Computed values

compound & symmetry & system & functional & remark & result \\
\hline
3R-CuInO$_2$ & - & substitutional sulfur on the oxygen site, S doping level: 6.25% & DD-r2SCANH & doubtful: differences from other cells or methods may come from unequal k-meshes, smearings or other settings & calculated largest energy gap near the Fermi level 2.345 eV; calculated HOMO-LUMO energy gap ΔE$_{HL}$ 2.345 eV \\
LaPS & Pnma & - & HSE06 hybrid DFT & - & calculated largest energy gap near the Fermi level 0.765 eV; calculated HOMO-LUMO energy gap ΔE$_{HL}$ 0.765 eV \\
Au-Cu-In compound Au$_6$Cu$_5$In & P2/m & - & PET-OMat-S (machine-learned potential) & - & heat of formation -0.1 eV per atom \\
KICl$_2$ & R$\bar{3}$m & substitutional selenium on the iodine site, 1 out of 7 & r2SCAN meta-GGA & - & unit-cell parameter a 4.961 Å; unit-cell edge length c 23.28 Å; average nearest-neighbor distance at the 2-coordinate dopant site 2.420 Å; change in average atomic volume -1.113 % \\
Y3AlInN5 & Imm2 & - & r2SCAN meta-GGA & - & effective mass of electrons 0.36 m₀ \\
Co-Pt compound Co$_2$Pt & Pnma & - & DFT (PBEsol) & - & magnetic moment per atom 1.3 μ_B/atom \\
ordered MgZn$_{0.5}$Cd$_{0.5}$LaIn & P$\bar{4}$m2 & - & DFT (PBEsol) & - & mixing energy relative to MgLaZnIn and MgLaCdIn in the F$\bar{4}$3m structure 0.309 meV/atom \\
Cs$_2$SnBr$_2$Cl$_4$ & I4/mmm & substitutional iodine on the bromine site, 1 out of 8 & HSE06 hybrid DFT & - & calculated HOMO-LUMO energy gap ΔE$_{HL}$ 2.950 eV \\
MnZnTi2O6 & R3 & neutral Zn-on-Ti antisite (site 2 of 2), 40-atom cell & HSE06 hybrid DFT & doubtful & calculated largest energy gap near the Fermi level 1.704 eV \\
MoVC$_2$ (molybdenum vanadium carbide) & P$\bar{3}$m1 & (10$\bar{1}$0) facet, 9.9 Å slab & HLE17 & - & electronic density of states near the Fermi level (within about 0.2 eV) 0.716 states/eV per atom \\
MnIr2Co & P4/mmm & neutral Co vacancy, 32-atom cell, from the pure elements & r2SCAN+rVV10 & - & formation enthalpy 1.8 eV \\
AsSe$_2$ & C2/m & - & r2SCAN+D3(BJ) & - & unit-cell parameter a 15.67 Å; cell parameter along the b axis 3.846 Å; unit-cell edge length c 12.05 Å \\